A surface Mo atom (bonded to O and 10 Mo, and to O of the adsorbate; 1.1 Å below the adsorbate-free surface's top heavy atom) beside the adsorbed product of the step MeOH → OMe* + H* (MeOH dissociates at a bond to H) on O(2×1)/Mo(110) with threefold-hollow adsorption at θ_O = 0.5 (0.89 nm⁻² coverage) was studied in r²SCAN+rVV10 (remark: the product may have lower forms), where its internuclear distance of the molybdenum-oxygen bond equals 2.05 Å, its shortest Mo–Mo bond length equals 2.61 Å, its largest bonded Mo–Mo distance equals 3.15 Å and its interatomic distance of the Mo-O bond (substrate to adsorbate) equals 2.08 Å.